We ran DFT-r2SCAN on InCu2Sn4 [R-3m] (using the AgCu2Sn4 cell parameters) and found that its mean nearest-neighbor separation is 2.694 Å and its average nearest-neighbor distance at the 8-coordinate In site is 2.935 Å.

We ran DFT-r2SCAN on rutile titanium(IV) oxide (shear strain of +1.8% between the [110] and [001] directions) and found that its mean nearest-neighbor separation is 1.943 Å, its shortest O–neighbor distance in the first coordination shell is 1.939 Å and its distance from oxygen to the furthest atom in its first coordination sphere is 1.980 Å.

We ran DFT-r2SCAN on TaNiP [P-6m2] (using the HfNiP cell parameters) and found that its mean nearest-neighbor separation is 2.365 Å and its average nearest-neighbor distance at the 12-coordinate Ta site is 2.798 Å.

We ran DFT-r2SCAN on Au2Al2S3Se [C2] (using the Ag2Al2S3Se cell parameters) and found that its mean nearest-neighbor separation is 2.312 Å and its average nearest-neighbor distance at the 4-coordinate Au site is 2.682 Å.

We ran DFT-r2SCAN on NbTiC2 [P4/mmm] (using the ZrTiC2 cell parameters) and found that its mean nearest-neighbor separation is 2.264 Å and its average nearest-neighbor distance at the 6-coordinate Nb site is 2.271 Å.

When ZnY [Pm-3m] (on the lattice of MgY) is calculated with DFT-PBEsol, the mean nearest-neighbor separation is 3.255 Å and the average nearest-neighbor distance at the 8-coordinate Zn site is 3.255 Å.

We ran DFT-r2SCAN on AuCu3Zn4 [P4/mmm] (shear strain of +3% between the [100] and [001] directions) and found that its mean nearest-neighbor separation is 2.557 Å, its shortest Zn–neighbor distance in the first coordination shell is 2.522 Å and its distance from zinc to the furthest atom in its first coordination sphere is 3.342 Å.

We ran r²SCAN+D3(BJ) on Hf2SnS4TeSe [Cm] (shear strain of +1.12% between the [100] and [010] directions) and found that its mean nearest-neighbor separation is 2.572 Å, its shortest Te–neighbor distance in the first coordination shell is 2.890 Å and its distance from tellurium to the furthest atom in its first coordination sphere is 2.985 Å.

We ran DFT-HSE06 on MoHgInF6 [P312] (using the MoZnInF6 cell parameters) and found that its mean nearest-neighbor separation is 2.136 Å and its average nearest-neighbor distance at the 6-coordinate Hg site is 2.280 Å.

We ran DFT-r2SCAN on TaRu3 [I4/mmm] (using the WRu3 cell parameters) and found that its mean nearest-neighbor separation is 2.707 Å and its average nearest-neighbor distance at the 12-coordinate Ta site is 2.712 Å.

When Ti4RuCu [P4/mmm] (on the lattice of Ti4RuAg) is calculated with DFT-r2SCAN, the mean nearest-neighbor separation is 2.729 Å and the average nearest-neighbor distance at the 12-coordinate Cu site is 2.873 Å.

When GaAl2P2Sb [I-4m2] (-3.6% uniaxial strain along [001], other dimensions held) is calculated with DFT-r2SCAN, the mean nearest-neighbor separation is 2.408 Å, the shortest Sb–neighbor distance in the first coordination shell is 2.573 Å and the distance from antimony to the furthest atom in its first coordination sphere is 2.573 Å.